r2SCAN+rVV10 gives one Cr atom on free-standing pristine monolayer 1H-MoS2, at 6% biaxial tension (where it lands) (remark: the spin state depends on the k-mesh) a Hirshfeld atomic spin moment, Cr of 4.20 μ_B and a spin moment of the whole cell (N↑ − N↓) of 6 μ_B.